DFT results

Compound & Space group & System & Method & Average volume per atom [A^3/atom] \\
\hline
BaPt2As & I-42d & at 1.5 GPa & r2SCAN & 27.1 \\